{"formula": "HfCp(NMe2)3 adsorbed on fluorinated bixbyite Y2O3(111), with 3.1 bridging F per nm²", "case": "coverage 0.52 per nm², intact", "xc": "r2SCAN+rVV10 in VASP", "remark": "not checked against measurements", "adsorption energy, negative when adsorption is favourable [eV]": -1.94}
{"formula": "reaction Sc(acac)3* → Sc(acac)2* + acac* on Al/Sc-terminated Al3Sc(111) precovered with 10.3 Sc per nm²", "case": "2.03 nm² cell, acac: acetylacetonate", "xc": "optB88-vdW//rev-vdW-DF2", "remark": "the same calculation in rev-vdW-DF2 missed its lab check on clean surfaces' barriers; the saddle has no imaginary mode on a rigid slab", "apparent activation energy relative to the gas-phase reactant [eV]": -11.58}
{"formula": "H-terminated InP(001)-(2×2)", "case": "neutral O atom on P's site, one H on each dimer, 1.39 nm² cell", "xc": "rev-vdW-DF2//r2SCAN+rVV10", "remark": "r2SCAN+rVV10 missed its lab check; includes a rearrangement of the surface; the dopant has lost some of that site's bonds", "segregation energy from the ninth atomic layer to the top atomic layer (a covered site) (negative if favourable) [eV]": -0.60}
{"formula": "a free-standing (0001) film of 6 cation layers cut from wurtzite (P63mc) GaN", "case": "2×2 cell, with 1 × (N³⁻ added on the positive face and N³⁻ taken off on the negative face) per 35 Å² cell", "xc": "r2SCAN+rVV10", "remark": "not checked against measurements; unsure, as the film's gap is nearly or fully closed in r2SCAN+rVV10; rough", "singlet-to-triplet excitation energy [eV]": 0.8}
{"formula": "the first transition state in the aqueous oxidation of the Si-Si bond of SiH(OH)-SiH2 in the ring SiH(OH)(SiH2)5 (a cluster model of amorphous silicon) by H2O2", "case": "3 further explicit waters, etchant at 1 mol/L, multistep oxidation; at this point: Si-O forms and 3 H transfers", "xc": "B3LYP-D4/C-PCM", "Si–Si distance to the leaving group [angstrom]": 2.379, "absolute value of the imaginary frequency [cm-1]": 610, "Si···O distance for the bond being formed [angstrom]": 1.906, "angle between the incoming and leaving groups at the reaction center [degrees]": 82}
{"formula": "surface reaction O3_ads → O2_ads + O_ads on Ru(0001) with 5.9 × 10¹⁴ cm⁻² of preadsorbed Cl", "case": "1.02 nm² cell", "xc": "harmonic transition-state theory on rev-vdW-DF2", "remark": "this method missed its lab check on clean surfaces' barriers; no saddle, as the path falls straight to the products", "log10 of the reverse rate constant in s⁻¹ at 300 °C, per site at unit coverages": -10.6, "common logarithm of the reaction probability per surface collision from the gas phase at 300 °C, layer blocking not included": 0.0}
{"formula": "transition state of the gas-phase protolysis Ir(Me-amd)(CO)2 + HCOOH → Ir(HCOO)(CO)2 + HMe-amd", "case": "singlet path; HMe-amd: N,N'-dimethylacetamidine, Me-amd: N,N'-dimethylacetamidinate", "xc": "ωB97X-D3(BJ)", "absolute value of the imaginary frequency [cm-1]": 53, "Hirshfeld charge of the first reactant fragment [e]": 0.33}
{"formula": "bare TiN(100)", "case": "C atom (bonded to 3 H, and to Ti of the surface) of intact adsorbed CH3, coverage 0.86 per nm²", "xc": "r2SCAN ΔSCF on r2SCAN+rVV10 geometries", "remark": "not checked against measurements; the hole is probably overscreened in this small cell", "work-function-corrected C 1s binding energy shift vs. C with 4 bonded H neighbours in CH4 vapour (Φ of the adsorbate-free surface added) [eV]": -4.96, "final-state (FS) term of the C 1s CLS (ref. C bound to 4 H in CH4 gas, adsorbate-free surface WF added) [eV]": -3.37}
{"formula": "first-order saddle point on the gas-phase ligand-exchange pathway from Ti(CH3)Cl3 + Zn(C2H5)2 to Ti(C2H5)(CH3)Cl2 + Zn(C2H5)Cl", "case": "singlet path", "xc": "ωB97X-D3(BJ)", "absolute value of the imaginary frequency [cm-1]": 34, "bond length d_Ti–Zn of the additional bond between the two reacting species [angstrom]": 2.77, "Mayer bond order for the additional inter-reactant Ti-Zn bond": 0.14, "bond length d_Ti–H of the additional bond between the two reacting species [angstrom]": 2.17, "Mayer bond order for the additional inter-reactant Ti-H bond": 0.12, "Hirshfeld charge of the first reactant fragment [e]": -0.13}
{"formula": "iridium monosilicide (IrSi)", "sg": "Pnma", "case": "MnP-type structure, axes b < a < c, in tension along [010], other stresses relaxed", "xc": "PBEsol", "remark": "not checked against measurements; in r2SCAN an instability sets in before the peak", "critical engineering strain εc at peak tensile stress [%]": 27.5}
{"formula": "(111) face of bare aluminum", "case": "ordered monolayer of the phosphonic acid C4H11O3P (R-PO(OH)2 → RPO3H* + ½ H2, R = butyl), 3.63 molecules per nm², 1 per cell", "xc": "rev-vdW-DF2", "remark": "this kind of calculation missed its lab check; such changes were mostly too negative; a thicker slab binds a little more weakly", "ΔΦ [eV]": -1.71}
{"formula": "Si(100)-(2×1):H with one H per dimer atom", "case": "etch step F2(g) → F (on the site's neighbour Si) + F (on the site's neighbour Si), with the surface's Si-Si and Si-Si parted (the first reaction of F2 near the C-Si back bond of (*Si)2(*SiH)CH; C in place of the reacting Si atom), 1.18 nm² cell", "xc": "r2SCAN+rVV10", "outward supercell dipole with surface-bound products minus that of the starting surface [e Å]": -0.27}